Simulation summary

crystal; space group; system; theory; remark; result; measured
Au8AgIn2 intermetallic; C2/m; -; PET-OMAD-S (machine-learned potential); -; bulk elastic modulus 128 GPa; -
CoPtCu6 intermetallic; P-6m2; -; EAM (force field); -; wavenumber of the lowest-lying optical phonon at the Brillouin zone centre (negative if imaginary) 90.97 1/cm; -
In4Sn4Bi3Sb; P-43m; at 1 GPa; MS-B86bl; doubtful; mean density of states in a window of roughly ±0.4 eV centred on E_F 0.322 states/eV per atom; -
naphthalene (C10H8); -; under 1 GPa pressure; rVV10; -; directionally averaged hole effective mass (harmonic mean) 2.067 m_0; -
AgAuSn8 intermetallic; C222; -; DFT-PBEsol; -; formation energy -0.08 eV per atom; -
iridium oxide (IrO2); P42/mnm; -; DFT-PBEsol; -; formation energy -0.88 eV per atom; formation enthalpy = -241.5 kJ/mol (298 K)
Ru7Ag intermetallic; Fmm2; -; DFT-PBEsol; -; mean density of states in a window of roughly ±0.2 eV centred on E_F 1.066 states/eV per atom; -
Ca4ZnO5 (calcium zinc oxide); I4; +1.5% biaxial strain in (001), no Poisson relaxation; MACE-MPA-0 (machine-learned potential); -; "strain energy per atom 4.730 meV per atom; average in-plane normal stress (+ tensile, − compressive) 3.598 GPa"; -
Y2Pt2In intermetallic; P4/mbm; ε_biax = +1.5% in the (001) plane; r2SCAN+SOC; doubtful; "mean density of states in a window of roughly ±0.2 eV centred on E_F 0.476 states/eV per atom; strain energy per atom 4.718 meV per atom"; -
ordered VNbS2.5Se1.5; Pm; ferromagnetic configuration; r2SCAN+D3(BJ); doubtful: it includes the strain energy of another functional's geometry; formation energy -1.06 eV per atom; -
indium fluoride (InF3); R-3c; in the unit cell of IrF3; DFT-PBEsol; -; static relative permittivity 9.9; -
Ta5Cr4 intermetallic; I4/mmm; ε_biax = -2% in the (110) plane; DFT-r2SCAN; -; strain perpendicular to the (110) plane 2.280 %; -
Gd6UO12 (gadolinium uranium oxide); R-3; -; DFT-r2SCAN; -; cell volume per atom 14.7 Å3/atom; -
Fe5Si (iron silicide); P-62m; in the unit cell of Ni5Si; MVS; -; calculated energy gap 0.00 eV; -
TiSSe; I212121; -1% uniaxial strain along [010]; PET-MAD-S 1.6+D3(BJ) (machine-learned potential); -; cell volume per atom 26.1 Å3/atom; -
C7H4I2Se; P21/m; -; MS-PBEl; doubtful; electron effective mass m* 1.64 m_0; -
Ti3Te (titanium telluride); Pm-3n; +1% axial strain in the [001] direction; MS-PBEl; -; "mean density of states in a window of roughly ±0.2 eV centred on E_F 1.461 states/eV per atom; strain energy per atom 0.979 meV per atom; stress along the uniaxial loading direction (positive for tension) 1.925 GPa"; -
PbCd2SeTe2; Cm; -; PET-OMAD-S (machine-learned potential); -; cell volume per atom 35.3 Å3/atom; -
CaPdO3; P63mc; -; GW (G0W0@r2SCAN); -; calculated minimum vertical band gap 3.592 eV; -
1T-NbSe2; P-3m1; -2.4% uniaxial strain along [1-100]; r2SCAN+D3(BJ); -; average Poisson strain 0.530 %; -
CaO2; Pna21; -; DFT-r2SCAN; -; formation energy -2.20 eV per atom; CaO2 (I4/mmm): formation enthalpy = -654.82 kJ/mol (298 K)
brownmillerite Sr2Fe2O5; Pbcm; +1.6% uniaxial deformation along [010], cell otherwise fixed; DFT-PBEsol; -; "mean density of states in a window of roughly ±0.4 eV centred on E_F 0.433 states/eV per atom; spin polarisation of the electronic states near the Fermi level -37.57 %; largest atomic spin magnetic moment 3.427 μ_B; strain energy per atom 1.408 meV per atom; stress along the uniaxial loading direction (positive for tension) 2.236 GPa"; unstrained Sr2Fe2O5 (Pnma): ordered moment = 4.5 μB (for Fe, 77 K)
Fe2NiPd intermetallic; P4/nmm; -; DFT-HSE06; -; net magnetic moment μ 1.84 μB per atom; -
WAl5 intermetallic; R32; -; rev-vdW-DF2; doubtful: it includes the strain energy of another functional's geometry; formation energy -0.12 eV per atom; -